At the HSE06@PBE level, the (010) surface plane of In₂GaAl₂As₅ [Cm] (6.2 Å film) shows an electron affinity of 4.54 eV.
According to optB88-vdW, the (100) surface plane of TiPtSi₂ [Pmn2₁] (8.1 Å film) (remark: doubtful: it includes the strain energy of another functional's geometry) has a surface energy of 1.17 J/m².
At the PET-OMat-S (machine-learned potential) level, a neutral Sb-on-P antisite defect in In₂PSb [P3m1] (36-atom cell, from the pure elements) shows a formation energy of 0.05 eV.
In experiments on MnP (Pnma), a = 5.91 Å (oP8, on the paper's own axes) and the density is 5.706 g/cm³ (X-ray). According to GGA-PBE, orthorhombic manganese phosphide [Pnma] has a lattice constant a of 5.189 Å, a lattice constant b of 3.159 Å, a lattice constant c of 5.843 Å, a density of 5.958 g/cm³, a mean distance to the nearest neighbour of 2.262 Å and a shortest distance between two atoms of 2.262 Å.